DFT results

- InRb2H5 (space group I4mm): HSE06 lowest optical phonon at the zone centre (negative if imaginary) -278.4 cm⁻¹
- VRuPtAu (space group Pmmm): r2SCAN (remark: doubtful) mean distance to the nearest neighbour 2.717 Å, mean distance from Pt to its 12 nearest neighbours 2.766 Å, mean distance from Au to its 12 nearest neighbours 2.766 Å
- CoPdO2 (space group R-3m), on the lattice of RhPdO2: r2SCAN+rVV10 density of states within about 0.2 eV of the Fermi level 0.199 states/eV per atom, mean Fermi velocity 4.437 10⁵ m/s
- InCuIrZr (space group F-43m): rSCAN density of states within about 0.2 eV of the Fermi level 0.665 states/eV per atom, mean Fermi velocity 3.950 10⁵ m/s
- BaMg2As2O8 (space group R-3): r2SCAN+D3(BJ)-ATM volume 12.8 Å³ per atom
- Ga4P2AsSb (space group Pmm2): PBEsol+D3(BJ)-ATM+SOC hole mass (harmonic mean over directions) 0.117 m_e
- AlTiIrTa (space group F-43m): OFR2 (remark: not the ground state) density of states within about 0.2 eV of the Fermi level 0.381 states/eV per atom, mean Fermi velocity 2.524 10⁵ m/s, spin polarisation near the Fermi level -10.82 %, largest spin moment on one atom 1.528 μB
- AlInP2 (space group P-4m2), (110) in-plane biaxial strain of +0.5%: LDA volume 22.3 Å³ per atom
- PdSiSO2 (space group Pmma), at 4 GPa: PBEsol density of states within about 0.2 eV of the Fermi level 0.125 states/eV per atom
- Al7PAs6 (space group R3m), in the Ga7PAs6 lattice: r2SCAN mean distance to the nearest neighbour 2.432 Å, mean distance from the Al site to its 4 nearest neighbours 2.441 Å
- Cd2GeSe4 (space group I-42m), (001) in-plane biaxial strain of +1.6%: r2SCAN static dielectric constant 9.7
- Ga3InTe3S (space group P3m1), (0001) plane strained biaxially by +2%, remaining dimensions unchanged: PET-OMAD-S+D3(BJ) (machine-learned potential) energy relative to the unstrained cell 6.589 meV/atom, mean in-plane stress, positive in tension 1.857 GPa
- In2Na2TeSe3 (space group C2), in the Ag2In2TeSe3 lattice: B1WC calculated smallest direct gap 2.443 eV
- PdMg2H4 (space group I4/mmm): r2SCAN formation energy -0.25 eV per atom
- PtRh2DyB (space group P4/mmm): PBEsol net magnetic moment 0.99 μB per atom
- Cu5Ag (space group P4/mmm), under an applied pressure of 10 GPa: HISS volume 12.1 Å³ per atom